- Hf1 O6 Sn1 Sr2 (space group P4/mbm): DFT (PBEsol) average electron effective mass 0.37 m0
- Br3 Cl3 Rb2 Te1 (space group R3m): DFT (PBE) E_f -1.37 eV atom⁻¹
- MgTe (space group Fm-3m), started as rocksalt: r2SCAN+D3(BJ) (remark: doubtful: it includes the strain energy of another functional's geometry) total energy per atom referenced to the zinc-blende (B3) structure 31.42 meV atom⁻¹
- Mo1 O5 W1 (space group Amm2): DFT (LDA) volume 12.9 Å^3/atom